Calculated properties

| Compound | Space group | System | Functional | Remark | Result |
|---|---|---|---|---|---|
| C4H3F2N | Pbca | at 2 GPa | vdW-DF3-opt1 | - | harmonic mean of the directional hole effective masses 1.904 m_0 |
| Ca3ScAu4 | #123 | - | r2SCAN-L | - | D(E) averaged from about 0.2 eV below to about 0.2 eV above EF 0.732 states/eV per atom |
| BiSbO4 | I41/amd | - | LDA | doubtful | average electron effective mass 1.26 m_0 |
| Ni2CoCuIn2 | #156 | biaxially strained by +1.5% in the (0001) plane | TM | - | net magnetic moment μ 0.21 μB/atom |